First-principles data

| compound | space group | method | volume [Å³ per atom] |
|---|---|---|---|
| Cu4Sc3Si4 | Immm, orthorhombic | r2SCAN+rVV10 | 14.8 |